| Crystal | System | Theory | Remark | QCC C_Q for Zn-67 [MHz] |
|---|---|---|---|---|
| InGaZnO₄ (amorphous, low density, 5.53 g/cm³) | Zn atom (bonded to 4 O at 1.92 to 2.03 Å), undefected host, quenched structure no. 3 | r2SCAN with semicore states | such values missed their lab check; a learned potential made the glass; the sign means little, as η is near 1 | 14.1 |